Simulation summary

N substituting for O (next to 2 Al, 1 Mg and 1 Zn) in MgZnAl4O8 (R3m) (1 in 16) was studied in LC-ωPBE (remark: doubtful), where its theoretical widest band gap in the vicinity of the Fermi level equals 8.027 eV.
Within r²SCAN, tetragonal ordered Ta2Ge0.5Si0.5 (#124) is found to have a volume of 16.4 Å³ per atom.
As substituting for Bi in AuInBi (C2/m) (1 in 8) was studied in r2SCAN+SOC (remark: doubtful: it includes the strain energy of another functional's geometry), where its energy of substitution equals 0.40 eV.
The (0 1 0) face of monoclinic Sr2Cu (#12) (8.6 Å film) was studied in r²SCAN, where its workfunction equals 2.70 eV.
Within r2SCAN+rVV10, Hg substituting for Ga in Nb2GaC MAX phase (P63/mmc) (1 in 8) is found to have a DOS within ~0.4 eV of EF of 0.390 states/eV per atom.
Within PET-OMAD-S (machine-learned potential), monoclinic Sc4AsTeSe3 (#8) is found to have a volume of 22.6 Å³ per atom.
A neutral V_Li center in cubic LiPd2 (#227) (24-atom cell) was studied in PBEsol, where its DOS within ~0.4 eV of EF equals 0.523 states/eV per atom.
tetragonal CaPd6Bi (#123) was studied in MS-B86bl, where its DOS within ~0.4 eV of EF equals 0.579 states/eV per atom.
Within HSE06, a neutral V_Co center in a sheet of AgCoCl3 (20-atom cell) (remark: not the ground state; doubtful) is found to have an E_vac − E_VBM of 7.37 eV.
Within r²SCAN, monoclinic HfTe2Cl2 (#12) is found to have a DOS within ~0.2 eV of EF of 0.191 states/eV per atom.
The (10-10) face of trigonal Y2ZrZn3 (#164) (8.4 Å film) was studied in r2SCAN+SOC (remark: doubtful: it includes the strain energy of another functional's geometry), where its surface energy per unit area equals 1.34 J/m^2.
rhombohedral Lu3InS6 (#148) was studied in PBEsol, where its mh* (harmonic average over directions) equals 1.644 m_0.